Calculated properties

* one K atom on free-standing monolayer 1H-MoSe2 with a vacancy of one Mo and three of its Se neighbours (cut from the upper face), where it lands from above: r2SCAN+rVV10 q<sub>Bader</sub>(K) 0.87 e, site-projected moment of K (Hirshfeld scheme) 0.01 Bohr magnetons, total spin magnetic moment 1 Bohr magnetons, shortest K-Se distance 3.41 Å, shortest K-Mo distance 3.69 Å
* an extra K atom in amorphous Mo2C, relaxed from the largest voids, mean over sites: r2SCAN (remark: a learned potential made the glass) Bader partial charge of potassium at rest, not at the saddle point 0.57 e, volume of the Bader basin of K at its resting site 13.3 Å3, magnetic moment of K at rest 0 Bohr magnetons, equilibrium distance between K and the closest atom 2.48 Å